{"formula": "amorphous SiO₂ surface bearing 4.1 OH groups per nm²", "case": "reaction O-[C5H13O2Si]* + MoOCl4 → O-MoCl4(O[C5H13O2Si])* at a full inhibitor layer of trimethoxy(propyl)silane (bound by Si(nPr)(OMe)3 + H* → SiC5H13O2* + CH4O; 2.8 per nm²), less one molecule per cell,, A = 1.45 nm² per cell", "xc": "r2SCAN+rVV10", "remark": "not checked against measurements; an unconfirmed saddle; one patch of a glass that a learned potential made; the slab has a lower form", "apparent barrier (transition state vs. separated reactants) [eV]": 1.51, "activation barrier relative to the adsorbed state [eV]": 2.56}
{"formula": "amorphous InGaZnO4 of low density (4.75 g/cm³)", "case": "O atom (bonded to 2 In and 1 Ga at 1.85 to 2.12 Å), defect-free, quenched sample 8", "xc": "LAK on r2SCAN geometries", "remark": "such values missed their lab check; a learned potential made the glass", "electric quadrupole coupling constant C_Q of the O-17 nucleus [MHz]": 4.81}